First-principles data

- Hg₅In₂Te₈ in I-4m2, No. 119: PBEsol theoretical gap between filled and empty levels 0.000 eV
- rock-salt PbSe in Fm-3m, No. 225, arsenic replacing selenium (As_Se), 1 of 16 replaced: AM05 theoretical gap between filled and empty levels 0.000 eV
- Ga₂Al₂NP₃ in C2, No. 5, germanium replacing nitrogen (Ge_N), 1 of 4 replaced: PBE theoretical gap between filled and empty levels 0.000 eV
- Ga₂AlB₂P₅ in Cm, No. 8, tin replacing phosphorus (Sn_P) (next to 4 Ga), 1 of 15 replaced: LDA theoretical gap between filled and empty levels 0.000 eV
- CdHgTe2 in P3m1, Al substituting for Hg, 25% Al: PBE theoretical gap between filled and empty levels 0.000 eV
- GaAlNP in P3m1, No. 156, lead replacing gallium (Pb_Ga) (next to 4 N), 12.5% Pb-doped: PBEsol (remark: doubtful: the moment doesn't fit the electron count, so bands are partly filled on this k-mesh) theoretical gap between filled and empty levels 0.000 eV
- marcasite-type RuAs₂ in Pnnm, No. 58, neutral nitrogen at an interstitial site (Nᵢ), 24-site supercell: PBEsol0 theoretical gap between filled and empty levels 0.000 eV, net spin moment of the cell 0.999 μB, largest spin moment on one atom 0.284 μB
- Mo₄S₅SeTe₂ in P3m1, No. 156, bismuth replacing molybdenum (Bi_Mo) (site 3 of 4), 25% Bi-doped: PBE+D3(BJ) theoretical gap between filled and empty levels 0.000 eV